Crystal	Space group	Method	Remark	net spin moment [μ_B/atom]
tetragonal H2MgO2Sr2	I4/mmm, No. 139	hybrid DFT (HSE06)	-	0.00
triclinic CaNbO28Si8SrTa3	P1, No. 1	DFT (r2SCAN)	-	0.00
BaAl2O4	P6322	r2SCAN+rVV10	-	0.00
orthorhombic CaSc2Se3	Immm, No. 71	DFT (PBEsol)	-	0.00
trigonal BNTe3	P321, No. 150	r2SCAN+rVV10	-	0.00
monoclinic Al3Te5Tl	P21, No. 4	DFT (r2SCAN)	-	0.00
Ba4YBi2SbO12	P4/mmm	DFT (r2SCAN)	-	0.00
tetragonal GeTe4Y5	I4/m, No. 87	r2SCAN+rVV10	-	0.00
monoclinic Sc3SrTe6	C2/m, No. 12	DFT (PBEsol)	-	0.00
Zr2Ni	Fd-3m	DFT (r2SCAN)	-	0.00
orthorhombic MoN2Ti	Pmmn, No. 59	DFT (r2SCAN)	-	0.00
cubic Bi3O11Rh3	Pn-3, No. 201	DFT (PBEsol)	the magnetic order is undecided	0.06
tetragonal BO8PZr2	I-4m2, No. 119	DFT (r2SCAN)	-	0.00
trigonal Cl6Mg2Ti	P-31m, No. 162	r2SCAN+U+rVV10	-	0.00
monoclinic HgO5Si2	P21/c, No. 14	r2SCAN0	-	0.00
Al16SiSb15	I-43m	DFT (r2SCAN)	-	0.00